{"formula": "Nb4ZnC3", "sg": "P63/mmc", "xc": "r²SCAN", "mean atomic volume [Å³/atom]": 12.9}
{"formula": "Pd3Te", "sg": "Cmcm", "xc": "r²SCAN", "mean atomic volume [Å³/atom]": 17.4}